Calculated properties

substitutional C on an O site with added H near the amorphous Al₂O₃/amorphous InGaZn₄O₇ interface, depth in a-InGaZn₄O₇ = 6.6 Å, relative to interface 1 | HSE (remark: one site in one model; includes a wider rearrangement of the stack; an unsure charge correction; not checked against measurements) | binding energy (positive if bound) relative to a free H atom (charge +4 before and after) 1.76 eV